Computed values

PBEsol predicts that Mo3Ag [No. 123] has a mean Fermi velocity of 3.462 10⁵ m/s, a shear modulus (Hill average) of 66.67 GPa, a Young's modulus (Hill average) of 180.8 GPa, an elastic constant C11 of 258.2 GPa, an elastic constant C12 of 188.9 GPa and an elastic constant C13 of 186.3 GPa.
PBEsol gives AlYScN3 [No. 156] a bulk modulus of 203 GPa.
PBEsol gives rhombohedral Bi a lattice constant a of 4.528 Å, a lattice constant c of 11.63 Å, a density of 10.09 g/cm³ and a mean distance to the nearest neighbour of 3.080 Å. Experiment gives it a = 4.55 Å (hexagonal axes) and a density of 9.8 g/cm³ (rhombohedral, 298 K).
PET-OMAD-S (machine-learned potential) predicts that Al3Pt2 [No. 164] has a shear modulus (Hill average) of 76.87 GPa, a Young's modulus (Hill average) of 197.3 GPa, an elastic constant C11 of 245.8 GPa, an elastic constant C12 of 105.1 GPa, an elastic constant C13 of 94.63 GPa and an elastic constant C33 of 285.3 GPa.
PBEsol+D3(BJ) gives Ag2AuSb [No. 164] a volume of 18.4 Å³/atom.
PW91 predicts that cubic Na2S (ε_biax = -3% in the (110) plane) has a calculated smallest direct gap of 2.536 eV.
PBEsol gives HfIr3 [Pm-3m] a phonon-limited resistivity at 300 K of 11.0 μΩ cm.
MACE-MPA-0 (machine-learned potential) gives WVC2 [P-4m2] a volume of 11.8 Å³/atom.
GFN1-xTB (tight binding) gives ω-Ti (ε_biax = -1.5% in the (0001) plane) a lowest optical phonon at the zone centre (negative if imaginary) of -61.23 cm⁻¹.
PBEsol predicts that AlB2-type NbB2 [P6/mmm] has a volume of 9.1 Å³/atom.
MACE-MPA-0 (machine-learned potential) predicts that NiCuSn [I4mm] (remark: without LO-TO splitting) has a top optical phonon of 206 cm-1.
PBEsol gives WTaN [No. 156] an elastic constant C13 of 286.8 GPa, an elastic constant C33 of 456.5 GPa, an elastic constant C44 of 116.5 GPa, a Drude plasma energy (mean over directions) of 7.300 eV, a Drude plasma energy (in the basal plane) of 6.897 eV and a Drude plasma energy (along c) of 8.046 eV.